Simulation summary

CsThS2F (space group P21/m) | DFT (PBEsol) (remark: doubtful) | conduction-band effective mass 1.04 m_0